Calculated properties

NaLi3(NH2)4 in No. 82, electrons by HSE06+SOC → Seebeck coefficient at 900 K (doping 1e+18 per cm³) -563 μV/K, Seebeck coefficient at 900 K (doping 1e+19 per cm³) -366 μV/K, Seebeck coefficient at 900 K (doping 1e+20 per cm³) -180 μV/K
Cs2PdI2Cl4 in No. 139, electrons by r2SCAN+SOC (remark: The undoped crystal's own electrons and holes change the coefficient by 10 μV/K or more up to 10¹⁹ per cm³ at 900 K, and the second set's often at heavier doping and lower temperature too. Those values hang on the gap, and on giving electrons and holes the same relaxation time. r2SCAN usually makes a gap too narrow. HSE06 gives these bands a gap of 1.30 eV) → Seebeck coefficient at 900 K (doping 1e+18 per cm³) -441 μV/K, Seebeck coefficient at 900 K (doping 1e+19 per cm³) -426 μV/K, Seebeck coefficient at 900 K (doping 1e+20 per cm³) -251 μV/K, Seebeck coefficient at 900 K (doping 1e+21 per cm³) -67 μV/K
Ba2GeTe2S2 in P21/m, holes by r2SCAN+SOC (remark: The undoped crystal's own electrons and holes change the coefficient by 10 μV/K or more up to 10¹⁸ per cm³ at 900 K, and the second set's often at heavier doping and lower temperature too. Those values hang on the gap, and on giving electrons and holes the same relaxation time. r2SCAN usually makes a gap too narrow. HSE06 gives these bands a gap of 1.49 eV) → Seebeck coefficient at 900 K (doping 1e+18 per cm³) 574 μV/K, Seebeck coefficient at 900 K (doping 1e+19 per cm³) 400 μV/K, Seebeck coefficient at 900 K (doping 1e+20 per cm³) 212 μV/K, Seebeck coefficient at 900 K (doping 1e+21 per cm³) 69 μV/K
SrAu2F12 in P-4m2, holes by r2SCAN+SOC → Seebeck coefficient at 900 K (doping 1e+18 per cm³) 811 μV/K, Seebeck coefficient at 900 K (doping 1e+19 per cm³) 612 μV/K, Seebeck coefficient at 900 K (doping 1e+20 per cm³) 414 μV/K, Seebeck coefficient at 900 K (doping 1e+21 per cm³) 215 μV/K